Computed values

According to PET-OMat-S (machine-learned potential), NbRh₂Al (P4/mmm, tetragonal) has a lowest optical phonon frequency at Γ (imaginary shown as negative) of 126.8 cm-1. At the r²SCAN level, Cd₃Zn₂S₃Te₂ (Cm, monoclinic) shows an E_f of -0.72 eV/atom. At the HSE level, the Rh₃In (1 0 0) surface (I4/mmm, tetragonal) (5.9 Å thin film) shows a calculated electronic band gap of 0.00 eV. At the PBEsol+DMFT level, Cu substituting for Co in Ir7Co (Fm-3m) (1 in 4) shows a maximum long-time d-shell magnetic moment in the paramagnetic phase of 1.020 μ_B and an instantaneous d-shell moment (maximum over sites) of 1.719 μ_B.